1. alpha-BrHfN: r2SCAN+D4, averaged at 300 K mean hole mass 0.65 mₑ
2. Mg2S4SeZn3 [I-4m2]: strained cells' stresses (r2SCAN) longitudinal modulus, as AMSET was given it 103 GPa
3. (001)-oriented Pt4Si surface [P4/nmm]: r²SCAN surface energy 1.84 J/m2
4. half-Heusler AlLiSi: r²SCAN magnetic moment 0.00 μB/atom
5. L21 AlNi2Sc: PBEsol, quasi-harmonic to first order mean linear thermal expansion from 300 to 1000 K by PBEsol 13.5 10⁻⁶/K, mean linear thermal expansion at 300 K by PBEsol 12.6 10⁻⁶/K, mean Grüneisen parameter at 300 K by PBEsol 1.85
6. Li3LaSb2 [P-3m1]: r²SCAN density 4.80 g/cm³, energy above competing phases -29 meV/atom, cohesive energy 3.33 eV/atom
7. LuPt2Si [Pnma]: r²SCAN magnetic moment 0.00 μB/atom
8. AlCs3F6 [Fm-3m]: PBE0 theoretical band gap 9.20 eV
9. Cl6Cs2LiLu [Fm-3m]: r2SCAN+rVV10 density 4.01 g/cm³, energy above competing phases -27 meV/atom, cohesive energy 4.08 eV/atom
10. KLiSe [P4/nmm], temperature: 300: Boltzmann equation in PET-MAD (on a structure that the potential relaxed and DFT didn't) free path beyond which half of the heat is carried at 300 K by the Boltzmann equation in a learned potential 15.2 nm
11. K2AgTaS4 [Fddd]: r2SCAN+rVV10 formation energy -1.18 eV/atom
12. reidite (O4SiZr): HSE06 theoretical band gap 5.98 eV [expt.: O4SiZr (phase not stated): band gap 6.5 eV]
13. Nb3GeN [Cmcm]: HSE06 theoretical band gap 0.00 eV
14. F6Na2Sn [P4_2/mnm]: r2SCAN+rVV10 density 3.69 g/cm³, energy above competing phases -61 meV/atom, cohesive energy 4.20 eV/atom [expt.: F6Na2Sn (tetragonal): density 3.64 g/cm³]
15. F6MgSn [Fm-3m]: PBEsol, of the electrons alone refractive index 1.403, birefringence 0.000
16. ClHfN [R-3m]: HSE06 theoretical band gap 3.22 eV [expt.: band gap 3.5 eV (β, indirect, approximate)]